First-principles data

We ran r²SCAN+U on Zn2NiIrO6 (P21/c) and found that its stiffness matrix element C44 is 65.4 GPa, its stiffness matrix element C55 is 80.9 GPa, its stiffness matrix element C66 is 73.2 GPa, its stiffness matrix element C15 is -4.2 GPa, its stiffness matrix element C25 is -1.6 GPa and its stiffness matrix element C35 is -4.7 GPa.

When TiTa6Nb (Amm2) is calculated with DFT-r2SCAN, the stiffness matrix element C11 is 244 GPa, the stiffness matrix element C12 is 148 GPa, the stiffness matrix element C13 is 144 GPa, the stiffness matrix element C22 is 255 GPa, the stiffness matrix element C23 is 134 GPa and the stiffness matrix element C33 is 252 GPa.

When ErVB₄ (No. 55) is calculated with DFT-r2SCAN, the stiffness matrix element C11 is 517 GPa, the stiffness matrix element C12 is 81.0 GPa, the stiffness matrix element C13 is 101 GPa, the stiffness matrix element C22 is 518 GPa, the stiffness matrix element C23 is 110 GPa and the stiffness matrix element C33 is 382 GPa.

We ran DFT-r2SCAN on V₂WSi₆ (No. 21) and found that its stiffness matrix element C11 is 411 GPa, its stiffness matrix element C12 is 66.6 GPa, its stiffness matrix element C13 is 92.7 GPa, its stiffness matrix element C22 is 418 GPa, its stiffness matrix element C23 is 95.1 GPa and its stiffness matrix element C33 is 478 GPa.

When BaMn2O(PO4)2 (C2) is calculated with r²SCAN+U, the stiffness matrix element C44 is 28.3 GPa, the stiffness matrix element C55 is 39.9 GPa, the stiffness matrix element C66 is 46.7 GPa, the stiffness matrix element C15 is -11.8 GPa, the stiffness matrix element C25 is 5.1 GPa and the stiffness matrix element C35 is -10.2 GPa.

We ran r²SCAN+U on Co₂GeF₈ (No. 2) and found that its stiffness matrix element C11 is 142 GPa, its stiffness matrix element C12 is 47.3 GPa, its stiffness matrix element C13 is 45.4 GPa, its stiffness matrix element C22 is 118 GPa, its stiffness matrix element C23 is 81.3 GPa and its stiffness matrix element C33 is 140 GPa.

When AgNTe₂ (No. 65) is calculated with r²SCAN+rVV10, the stiffness matrix element C44 is 4.5 GPa, the stiffness matrix element C55 is 1.3 GPa and the stiffness matrix element C66 is 2.5 GPa.

When YScSe₃ (No. 63) is calculated with DFT-r2SCAN, the stiffness matrix element C44 is 10.5 GPa, the stiffness matrix element C55 is 34.5 GPa and the stiffness matrix element C66 is 51.4 GPa.

When CaCoSi (No. 129) is calculated with r²SCAN+rVV10, the stiffness matrix element C11 is 174 GPa, the stiffness matrix element C12 is 44.8 GPa, the stiffness matrix element C13 is 32.8 GPa, the stiffness matrix element C33 is 27.8 GPa, the stiffness matrix element C44 is 42.1 GPa and the stiffness matrix element C66 is 87.2 GPa.

We ran DFT-r2SCAN on NaHSO4 (P21/c) and found that its stiffness matrix element C44 is 21.1 GPa, its stiffness matrix element C55 is 17.2 GPa, its stiffness matrix element C66 is 22.4 GPa, its stiffness matrix element C15 is 1.6 GPa, its stiffness matrix element C25 is 1.4 GPa and its stiffness matrix element C35 is 0.5 GPa.

We ran DFT-r2SCAN on GaCr₃S₅ (No. 1) and found that its stiffness matrix element C11 is 133 GPa, its stiffness matrix element C12 is 21.6 GPa, its stiffness matrix element C13 is 29.7 GPa, its stiffness matrix element C22 is 81.1 GPa, its stiffness matrix element C23 is 26.8 GPa and its stiffness matrix element C33 is 91.6 GPa.

When Sr₃PtIn₃Ge₂ (No. 189) is calculated with DFT-r2SCAN, the stiffness matrix element C11 is 93.9 GPa, the stiffness matrix element C12 is 28.4 GPa, the stiffness matrix element C13 is 41.1 GPa, the stiffness matrix element C33 is 104 GPa and the stiffness matrix element C44 is 49.2 GPa.

We ran DFT-r2SCAN on Pt₃Si₂ (No. 63) and found that its stiffness matrix element C44 is 80.3 GPa, its stiffness matrix element C55 is 76.7 GPa and its stiffness matrix element C66 is 64.4 GPa.

We ran DFT-r2SCAN on Ni₁₂Ga₃Si (No. 123) and found that its stiffness matrix element C11 is 292 GPa, its stiffness matrix element C12 is 172 GPa, its stiffness matrix element C13 is 170 GPa, its stiffness matrix element C33 is 292 GPa, its stiffness matrix element C44 is 137 GPa and its stiffness matrix element C66 is 137 GPa.

We ran r²SCAN+rVV10 on K₂EuSiSe₅ (No. 14) and found that its stiffness matrix element C11 is 55.3 GPa, its stiffness matrix element C12 is 13.2 GPa, its stiffness matrix element C13 is 25.2 GPa, its stiffness matrix element C22 is 54.3 GPa, its stiffness matrix element C23 is 12.7 GPa and its stiffness matrix element C33 is 49.9 GPa.

We ran DFT-r2SCAN on TaW₇ (No. 123) and found that its stiffness matrix element C11 is 492 GPa, its stiffness matrix element C12 is 228 GPa, its stiffness matrix element C13 is 195 GPa, its stiffness matrix element C33 is 526 GPa, its stiffness matrix element C44 is 135 GPa and its stiffness matrix element C66 is 166 GPa.